r2SCAN gives Cu2PSe4 (I-42m) a field gradient Vzz (Se) of 41.2 ×10²¹ V/m² and a field gradient's asymmetry (Se) of 0.19.